Computed values

## Ta at the Σ9 (114)[1-10] symmetric tilt grain boundary in bcc W, substituting for W 3.6 Å from the boundary plane, one solute atom per 0.85 nm²
r²SCAN results
remark: this method missed its lab check
segregation energy from a substitutional site in bulk W (negative if bound): 0.13 eV